Calculated properties

- AuAg3In8 [Pm-3m], (111) surface, 3.8 Å film: r²SCAN+SOC work function 4.2 eV
- HfPt2S6 [#148], 2D slab, layer count 1: HSE06+D3 CBM effective mass 0.92 m₀